{"compound": "Hf2TiN3", "space_group": "P-3m1", "method": "WC", "remark": "doubtful: it includes the strain energy of another functional's geometry", "formation energy [eV/atom]": -1.86}